Formula	Symmetry	Case	Theory	Remark	Result
amorphous InGaZnO4 of low density (5.24 g/cm³)	-	O atom (bonded to 3 In and 1 Zn; 3.21 Å from the defect) at an O vacancy (charge 0; the missing O was bonded to 2 In and 1 Zn; nearest metals In at 1.6 Å, In at 1.7 Å, Zn at 2.2 Å, Ga at 3.2 Å and Zn at 3.3 Å)	DFT-r2SCAN	not checked against measurements; a learned potential made the glass; with the core hole its sign may differ	O 1s BE shift (initial state only) vs. mean O BE of the defect-free film -0.40 eV; initial-state oxygen 1s core-electron binding energy minus that of the same atom without the defect -0.11 eV
Ruddlesden-Popper-type Sr$_{2}$TiO$_{4}$ with zirconium substituting for 1 of the titanium atoms in 4 formula units	-	stress-free, space group P4/m, the ideal Ruddlesden-Popper cell's axes a ≤ b, single domain at 0 K and fixed strain	DFT-PBEsol	the same calculation in r2SCAN+rVV10 missed its lab check	directionally averaged static relative permittivity ε$_{r}$ 94.5; a-axis static dielectric constant 132; static dielectric tensor component ε$_{bb}$ 132; static dielectric constant along c 19.6
4H-silicon carbide	P6$_{3}$mc	Ti$_{\mathrm{C}}$ defect, polytype 4H, h site, charge q = +2, relaxed off-site into a configuration resembling Ti_i–V_C, free-carrier scattering omitted, defect density 1e20/cm³	r2SCAN + T-matrix and Boltzmann transport	this method missed its lab check on dopants that give free carriers; the defect's scattering is probably a little low	mean phonon-defect scattering rate at 2 THz (force-constant perturbation only) 0.44 ns⁻¹; mean phonon-defect scattering rate at 3 THz (force-constant perturbation only) 2.7 ns⁻¹; mean phonon-defect scattering rate at 4 THz (force-constant perturbation only) 12 ns⁻¹; mean phonon-defect scattering rate at 6 THz (force-constant perturbation only) 160 ns⁻¹; mean phonon-defect scattering rate at 8 THz (force-constant perturbation only) 200 ns⁻¹; mean phonon-defect scattering rate at 12 THz (force-constant perturbation only) 200 ns⁻¹
Al-doped Ge (Fd-3m, 2.0×10²⁰ cm⁻³, 0.463 at.% substitutional Al)	-	periodically repeated neutral dopants, lattice constants fixed at the undoped r2SCAN values, no SOC, L-point conduction band edge	TASK on r2SCAN geometries	the same calculation in HSE06 missed its lab check	optical band gap widening (undoped host, same hole concentration, jellium background) 0.334 eV; optical effective mass for the same hole doping modelled by a uniform neutralising background instead of dopants 0.239 m_e; unscreened free-carrier plasma energy of the dopant-free host under p-type jellium doping to the same carrier concentration 1.08 eV
surface-fluorinated wurtzite ZnO(10$\bar{1}$0), θ(F) = 11.9 nm⁻²	-	ligand transfer F* + GeCl4 → Cl* + GeFCl3, which hands Cl to a top Zn atom (originally bonded to 4 F and 1 O), 1.34 nm² slab cell	transition-state theory on ωB97M-V//r2SCAN+rVV10	r2SCAN+rVV10 missed its lab check on barriers; the surface is metastable, as it has a lower form	log10 of the reaction rate per free site (s⁻¹) from the gas at 1 Torr and 150 °C 0.2; log10 of the reaction rate per free site (s⁻¹) from the gas at 1 Torr and 250 °C 0.4; log10 of the reaction rate per free site (s⁻¹) from the gas at 1 Torr and 350 °C 0.5; log10 k$_{ads}$→TS (s⁻¹) at 150 °C, adsorbed state as reactant 5.3; log10 k$_{ads}$→TS (s⁻¹) at 250 °C, adsorbed state as reactant 6.6; log10 k$_{ads}$→TS (s⁻¹) at 350 °C, adsorbed state as reactant 7.4
Si-terminated bare CoSi$_{2}$(111) surface (outermost trilayer Si-Co-Si)	-	C atom (bonded to O and 2 C, and to Co of the surface) of intact adsorbed hexafluoroacetylacetone (enol), adsorbate coverage of 0.91 per nm²	r2SCAN ΔSCF on r2SCAN+rVV10 geometries	not checked against measurements	core-level C 1s binding-energy shift (relative to C bonded to O and 2 C in gaseous Hhfac, 1.23, 1.43 and 1.54 Å from its heavy neighbours, after adding the adsorbate-free surface's work function) -3.41 eV; initial-state part of the C 1s shift (relative to C bonded to O and 2 C in gaseous Hhfac, 1.23, 1.43 and 1.54 Å from its heavy neighbours, after adding the adsorbate-free surface's work function) -0.24 eV; final-state (screening) part of the C 1s shift (relative to C bonded to O and 2 C in gaseous Hhfac, 1.23, 1.43 and 1.54 Å from its heavy neighbours, after adding the adsorbate-free surface's work function) -3.17 eV
wurtzite GaN with Lu on 16.7% of the cation sites	-	(0001) film at -2% biaxial strain, one quasi-random Ga40Lu8N48 cell, single domain	DFT-r2SCAN	not checked against measurements	piezoelectric stress constant e33 0.74 C m⁻²; piezoelectric stress constant e31 -0.59 C m⁻²; piezoelectric stress constant e15 -0.40 C m⁻²; e$_{31}$,f -0.85 C m⁻²
amorphous WO3 with 4.1 OH per nm² (a model of tungsten's native oxide)	-	tetrakis(dimethylamido)hafnium adsorbed on a full inhibitor layer of bis(dimethylamino)dimethylsilane (bound by SiMe2(NMe2)2 + 2 H* → SiC4H13N* + C2H7N; 2.0 per nm²), 1.46 nm² cell, gas at 10 Pa	transition-state theory on rev-vdW-DF2//r2SCAN+rVV10	not checked against measurements; one patch of a glass that a learned potential made; other bonds change too; with estimated vibrations	log10 θ$_{mol}$,eq (fractional, non-reactive) at 250 °C -9.8
C adatom on a freestanding h-BN monolayer	-	-	dielectric-dependent range-separated hybrid r2SCAN	the conduction band edge is a weakly bound state; such values missed their lab check	trap depth E$_{c}$ − E$_{t}$ (0/1+) 5.80 eV; trap depth E$_{c}$ − E$_{t}$ (1-/0) 3.02 eV; trap depth E$_{c}$ − E$_{t}$ (2-/1-) 0.74 eV
bare tungsten(110)	-	reaction Hf(NMe2)4 → Hf(NMe2)3* + NMe2* (Hf(NMe2)4 = tetrakis(dimethylamido)hafnium) at a full inhibitor layer of hexanethiol (bound by HexSH → C6H13S* + ½ H2; 6.1 per nm²), less one molecule per cell,, in-plane cell area 1.48 nm²	optB88-vdW//r2SCAN+rVV10	not checked against measurements; from a constrained structure, not a true saddle; the reference layer relaxed to a lower form	ΔE‡ relative to the separated reactants 6.48 eV; activation barrier from the adsorbed state 7.51 eV; increase in TS energy caused by the inhibitor, relative to the uninhibited surface, each at its best site 9.44 eV
amorphous HfO$_{2}$ with 6.7×10¹⁴ OH/cm²	-	reaction O-H* + Hf(NEtMe)4 → O-Hf(NEtMe)3* + HNEtMe (Hf(NEtMe)4 = tetrakis(ethylmethylamido)hafnium) at a full inhibitor layer of (dimethylamino)trimethylsilane (bound by SiMe3(NMe2) + H* → SiC3H9* + C2H7N; 2.5 per nm²), less one molecule per cell,, at a gas pressure of 10 Pa, in a 1.19 nm² simulation cell	transition-state theory on HSE06-D3(BJ)//r2SCAN+rVV10	not checked against measurements; crowded by its periodic images; one patch of a glass that a learned potential made; the top may be a constrained point on the way into the layer; with estimated vibrations	log10(r$_{net}$ / s⁻¹) per site at 150 °C, competing reactions neglected -0.4; log10(r$_{net}$ / s⁻¹) per site at 250 °C, competing reactions neglected -1.9; log10(r$_{net}$ / s⁻¹) per site at 350 °C, competing reactions neglected -3.0
Ce-doped Pca21 ZrO$_{2}$, 6.25% of cation sites, with (010)-layered dopants occupying adjacent cation planes in sequence	-	Zr$_{30}$Ce$_{2}$O$_{64}$ supercell, cell shape and volume relaxed to zero stress	r2SCAN+rVV10	not checked against measurements	bulk modulus (Voigt–Reuss–Hill average) 208 GPa; VRH shear modulus 105 GPa
gas-phase dissociation Al(nPr)Cl2⁺ → Al(nPr)Cl + Cl⁺	-	-	ωB97M-V//ωB97X-D3(BJ)	not checked against measurements	ΔE$_{diss}$(0 K) 8.80 eV
clean Si0.25Ge0.75(001)-2×1	-	band of the antisymmetric deformation of SiH3 bonded to Si (mixed with the scissor of SiH2 bonded to two Si; 3 modes per cell) at the reacting site after the step Si2H6(g) → Si2H5* + H* (at the two atoms of one dimer (bare Si and bare Si)), 2.5 nm² per periodic cell	r2SCAN+rVV10	the product may have lower forms	lowest harmonic frequency in the band 897 cm⁻¹; highest harmonic normal-mode frequency within the band 922 cm⁻¹
tetragonal yttrium dicarbide	I4/mmm	-	RPBE + Boltzmann transport	the same calculation in r2SCAN missed its lab check	electrical resistivity due to phonon scattering at 673 K, current along a 54.0 μΩ cm; ρ$_{ph}$ along the c axis at 673 K 29.1 μΩ cm; average electrical resistivity over crystal directions at 673 K, phonon scattering only 42.0 μΩ cm
4-atom Ti cluster on α-cristobalite SiO$_{2}$(101) at 4.9 F nm⁻²	-	most favorable adsorption geometry found, cluster unreacted with the surface	HSE06+D3(BJ)//r2SCAN+rVV10	the same calculation in r2SCAN+rVV10 missed its lab check; may include a change of the surface itself; rests on an intact structure that is metastable against reacting with the surface; its magnetic state differs between methods; the flat form isn't level	energy gain per atom on clustering of isolated adatoms (positive if clustering is favorable) 1.86 eV; cohesive energy per atom of the adsorbed cluster, including its bonding to the surface, vs. free atoms (positive = bound) 2.23 eV; fragmentation energy, N → 2 + 2 atoms, both fragments adsorbed 2.50 eV
a Si dangling bond (backed by two Si and one O) near the interface of La-doped HfO2/SiO2 on Si(001)	-	0.5 Å into the Si from interface 1, the upper (001) face of Si against SiO2	HISS	one site in one model; the same calculation in HSE06 failed its lab check	E(+1/0) − E$_{V}$, with E$_{V}$ of Si 0.33 eV
O at the Σ9 (114)[1$\bar{1}$0] symmetric tilt grain boundary in bcc Mo	-	areal solute density 1.19 atoms/nm²	DFT-PBEsol	the same calculation in r2SCAN missed its lab check	most negative segregation energy among the sites, from the most stable site in bulk Mo (negative = attractive) -2.35 eV
N at the Cu(111)/bilayer graphene coincidence interface	-	a single solute atom per 0.66 nm², 12:13 in-plane cell ratio, misoriented by 16.1°, graphene strained -1.5%/-1.5%	r2SCAN+rVV10	not checked against measurements; an idealized interface, with no sites tried inside the graphene	interstitial-solute segregation energy to the Cu fracture surface from bulk copper (negative for favorable segregation) -0.68 eV
antipolar orthorhombic (Pbca) Hf$_{0.5}$Zr$_{0.5}$O$_{2}$ where Y occupies 6.25% of the cation sites and the O sublattice has 1.56% compensating and 1.56% uncompensated vacancies	-	cell and ions relaxed to zero stress, single Hf$_{15}$Zr$_{15}$Y$_{2}$O$_{62}$ SQS cell	DFT (LDA)	not checked against measurements	short lattice constant of the pseudocubic cell 4.985 angstrom; pseudocubic lattice parameter b$_{pc}$, with a$_{pc}$ ≤ b$_{pc}$ ≤ c$_{pc}$ 5.030 angstrom; max(a$_{pc}$, b$_{pc}$, c$_{pc}$) 5.204 angstrom
gaseous GeH2(NH2)2	-	name: diaminogermane	ωB97M-V//ωB97X-D3(BJ)	-	energy change of the cation on relaxation from the neutral geometry -0.97 eV
titanium nitride (TiN)	Fm$\bar{3}$m	bound I–vacancy pair, with the vacancy on the Ti site,, I coordinated by 6 N and 4 Ti, vacancy formation energy included, I referenced to I2 gas and removed Ti to elemental Ti	RPBE on rescaled r2SCAN geometries	not checked against measurements	solution energy E$_{sol}$ excluding zero-point energy 12.59 eV; solution energy including r2SCAN zero-point energy 12.62 eV
reaction Ru(C2H5)Cp(CO)2* + O* → Ru(CH3CH)Cp(CO)2* + OH* on Ru(10-11)	-	-	rev-vdW-DF2	this method missed its lab check	activation barrier with respect to the separately adsorbed reactants 1.49 eV
the reaction WF* → W* + F* on Si-terminated tetragonal WSi2(112)	-	-	r2SCAN+rVV10//rev-vdW-DF2	this method puts whole depositions too far uphill	reaction energy relative to isolated adsorbed species, without coadsorbate interactions 0.50 eV
CNb$_{2}$P MAX phase	-	geometry optimized at the r²SCAN level	DFT-HSE06	-	average Fermi velocity 7.68 ×10⁵ m/s
Al$_{5}$Mo	R$\bar{3}$c	-	TASK	not checked against measurements	Sharvin conductance per unit area through the (0001) plane 0.383 ×10¹⁵ S/m²; Sharvin conductance per unit area through the (10$\bar{1}$0) plane 0.345 ×10¹⁵ S/m²; Sharvin conductance per unit area through the (11$\bar{2}$0) plane 0.339 ×10¹⁵ S/m²; Sharvin conductance per unit area through the (10$\bar{1}$1) plane 0.346 ×10¹⁵ S/m²; direction-averaged specific Sharvin conductance 0.350 ×10¹⁵ S/m²
Mg_Ni defect 0.7 Å beneath the Si-terminated (111) surface of NiSi$_{2}$	-	Mg does not stay on-site when relaxed	BEEF-vdW on rescaled rev-vdW-DF2 geometries	the same calculation in rev-vdW-DF2 missed its lab check on pure metals	reaction energy for substituting Mg for Ni, consuming solid Mg and forming ferromagnetic solid Ni 1.65 eV
2H-WS2 (P63/mmc) with As on 1.56% of the S sites (5.7×10²⁰ cm⁻³)	-	bulk layered crystal, periodic array of neutral dopants, at the undoped r2SCAN+rVV10 lattice, no spin-orbit coupling	LAK on r2SCAN+rVV10 geometries	not checked against measurements	E$_{VBM}$ − E$_{F}$ (pristine host, rigid bands, equal hole concentration) 0.368 eV; electronic density of states at E$_{F}$ from the undoped band structure, held rigid with the same number of valence band holes 2.6e+21 per eV per cm³
aqueous conversion of [YCl2(OH)(H2O)4] (pentagonal bipyramidal, singlet) to [YCl2(OH)(H2O)5] (dodecahedral, singlet)	-	liquid water as the balancing species	r2SCAN-D4/SMD//B3LYP-D4 with no outer waters	not checked against measurements	change in standard Gibbs free energy at 25 °C 2.4 kJ mol⁻¹
D022 Al3Hf	I4/mmm	r2SCAN structure	LAK	-	ρ₀λ product along a (constant mean free path approximation) 14.8 ×10⁻¹⁶ Ω m²; product of bulk resistivity and electron mean free path for current along c, with constant mean free path 15.9 ×10⁻¹⁶ Ω m²; product of bulk resistivity and electron mean free path ρ$_{0λ}$ (constant λ, conductivity averaged over directions) 15.1 ×10⁻¹⁶ Ω m²
gas-phase ion-pair formation e⁻ + Te(OH)(OiPr) → Te(OiPr)⁺ + OH⁻ + e⁻	-	-	B2GP-PLYP-D3(BJ)//ωB97X-D3(BJ)	not checked against measurements	thermochemical onset at 0 K 9.03 eV
alpha-aluminum oxide	R$\bar{3}$c	Rh$_{\mathrm{Al}}$ defect, μ$_{tot}$(q = -2) = 2 μB, μ$_{tot}$(q = -3) = 1 μB	DD-r2SCAN	one charge is never the lowest (negative U); a lower electronic state was found; such values missed their lab check	vertical absorption energy for exciting an electron from the defect at charge -3 to the conduction band 3.78 eV; vertical luminescence energy for valence-band hole capture, initial defect charge -3 6.37 eV